Q: What does r²SCAN give for Ag3Ga(PO4)2 [C2/m] (remark: has imaginary modes)?
A: The maximum imaginary frequency in the phonon spectrum (given as negative) is -90 1/cm, the frequency of the highest phonon mode is 1187 1/cm and the frequency of the highest longitudinal optical (LO) mode at the Γ point is 1187 1/cm.

Task: estimate the r2SCAN+rVV10 result for SrLaCuTeSe2 [Cmcm] (remark: has imaginary modes).
Answer: maximum imaginary frequency in the phonon spectrum (given as negative) -18 1/cm, frequency of the highest phonon mode 202 1/cm and frequency of the highest longitudinal optical (LO) mode at the Γ point 202 1/cm